First-principles data

We ran HSE on Ir₂TeSeF₂ (P3m1) (P3m1 order with 50% unlike pairs) and found that its calculated band-gap energy is 1.59 eV.